Formula & System & Functional & Remark & Segregation energy from an interstitial site in bulk Al (negative if bound) (most stable site) [eV] \\
\hline
H-doped Al Σ5 (210)[001] symmetric tilt grain boundary (fcc) & Γ = 1/0.89 atoms/nm² & DFT (PBEsol) & the same calculation in r2SCAN missed its lab check & -0.29 \\